Simulation summary

crystal & symmetry & case & method & remark & result \\
\hline
WMoSi2 & P4mm & Hf substituting for Mo, 1 in 8 & SG4 & - & near-Fermi-level density of states (DOS, window half-width ≈ 0.4 eV) 0.350 states/eV per atom \\
tetragonal La$_{2}$Pd$_{3}$InSi$_{4}$ & P$\bar{4}$m2 & - & r2SCAN meta-GGA & - & near-Fermi-level density of states (DOS, window half-width ≈ 0.4 eV) 0.329 states/eV per atom \\
triclinic Fe$_{4}$Rh$_{4}$Ni$_{5}$ & P$\bar{1}$ & neutral Ni$_{\mathrm{Rh}}$ center, periodic cell with 26 atoms & r2SCAN meta-GGA & - & near-Fermi-level density of states (DOS, window half-width ≈ 0.4 eV) 0.672 states/eV per atom; near-E$_{F}$ spin polarization -42.87 %; total spin magnetic moment of the cell 39.15 μ_B; max. atomic spin moment m$_{s}$ 3.273 μ_B \\
cubic Sc$_{6}$Al$_{2}$N & Fm$\bar{3}$m & neutral H$_{\mathrm{i}}$ center, periodic cell with 36 atoms & r2SCAN meta-GGA & - & near-Fermi-level density of states (DOS, window half-width ≈ 0.4 eV) 0.830 states/eV per atom \\
triclinic Zr$_{4}$CN$_{3}$ & P$\bar{1}$ & - & DFT (PBEsol) & - & near-Fermi-level density of states (DOS, window half-width ≈ 0.4 eV) 0.287 states/eV per atom \\
hexagonal AuCu$_{6}$Sn$_{5}$ & P$\bar{6}$m2 & neutral Va$_{\mathrm{Cu}}$ center (site 2 of 3), periodic cell with 36 atoms & r2SCAN+rVV10 & - & near-Fermi-level density of states (DOS, window half-width ≈ 0.4 eV) 0.355 states/eV per atom \\
SrZn3Ga9 & P-1 & - & r2SCAN+SOC & - & near-Fermi-level density of states (DOS, window half-width ≈ 0.4 eV) 0.319 states/eV per atom \\
orthorhombic La$_{4}$Pt$_{3}$Pb & Pmm2 & - & HSE06 hybrid DFT & - & near-Fermi-level density of states (DOS, window half-width ≈ 0.4 eV) 0.549 states/eV per atom \\
hexagonal Cu$_{11}$Al & P$\bar{6}$2m & - & r2SCAN meta-GGA & doubtful & near-Fermi-level density of states (DOS, window half-width ≈ 0.4 eV) 0.267 states/eV per atom \\
Pt & I4/mmm & Rh substituting for Pt, 1 in 32 & r2SCAN+SOC & - & near-Fermi-level density of states (DOS, window half-width ≈ 0.4 eV) 1.036 states/eV per atom \\
HfPd5Zn & P4/mmm & neutral Zn-on-Hf antisite, 28-atom cell & BEEF-vdW & - & near-Fermi-level density of states (DOS, window half-width ≈ 0.4 eV) 0.568 states/eV per atom \\
tetragonal Ti$_{2}$ZrCoRh$_{2}$ & I4mm & - & r2SCAN meta-GGA & - & near-Fermi-level density of states (DOS, window half-width ≈ 0.4 eV) 0.680 states/eV per atom; near-E$_{F}$ spin polarization 17.45 % \\